Computed values

## Al$_2$InPd$_3$Y$_3$ (Amm2)
r²SCAN+rVV10 results
elongation of the equilibrium shape: 1.02
flatness of the equilibrium shape: 1.004
share of the equilibrium shape on its main form of face: 34 %
mean surface energy of the equilibrium shape: 1.48 J/m²
formation energy of a 5 nm particle: -0.660 eV per atom
sphericity of the equilibrium shape: 0.96

## SnNiCoSc (F$\bar{4}$3m), (111) slab
DFT-r2SCAN results
surface energy: 1.85 J/m2

## BeZr$_2$As (P2$_1$/m), (10$\bar{1}$) slab, slab: large
RPBE results
adsorption energy of S by RPBE: -3.74 eV

## Ga$_4$Co$_2$Mn (R$\bar{3}$m), neutral vacancy on the Mn sublattice (V$_{Mn}$)
DFT-r2SCAN results
change of the net moment by a vacancy: 3.34 μB

## Nb$_2$HfC$_2$ (Immm), (103) slab
DFT-r2SCAN results
work function: 3.85 eV

## α-Si$_3$N$_4$ (P31c), Si-site Ga (Ga$_{Si}$)
the study of a defect (r²SCAN, along one configuration coordinate) results
width of the defect's emission band at half its height, at 300 K: 0.63 eV
defect's Huang-Rhys factor: 8.4

## IrYO$_4$ (P2$_1$/c)
DFT-r2SCAN results
formation energy: -2.00 eV/atom

## Cu$_2$P$_7$ (C2/m), P-site Sb (Sb$_{P}$)
the study of a defect (r²SCAN, against HSE06's band edges) results
defect's formation energy in mid-gap, under the growth that favours it: 0.32 eV

## NbBa$_3$NaO$_6$ (R$\bar{3}$c)
the study of doping limits (r²SCAN, against HSE06's band edges) results
n-type doping limit below the conduction-band bottom: -0.03 eV
p-type doping limit above the valence-band top: 0.90 eV

## Ti$_5$In$_2$N$_3$ (R$\bar{3}$m), (01$\bar{1}$5) slab
DFT-r2SCAN results
surface energy: 1.59 J/m2

## CdHg$_3$Te$_4$ (P$\bar{4}$3m), interstitial Li atom (Li$_{i}$)
r²SCAN+rVV10 results
remark: sensitive to the k-mesh
binding energy of one added Li atom: 0.66 eV
voltage for one added Li atom: 0.66 V

## BiZnPd$_6$ (P4/mmm)
DFT-r2SCAN results
net magnetic moment: 0.00 μB/atom

## Zr$_5$Sb$_3$S (P6$_3$/mcm)
DFT-PBEsol results
bulk modulus: 128 GPa

## AlRuSc (P$\bar{6}$m2)
DFT-r2SCAN results
shear modulus: 27 GPa
Young's modulus: 76 GPa

## RbTaSBr4 (C2)
HSE06+D3 results
calculated band gap: 2.87 eV

## RbCuZrTe3 (P21/m, #11)
r²SCAN+rVV10 results
net magnetic moment: 0.00 μB/atom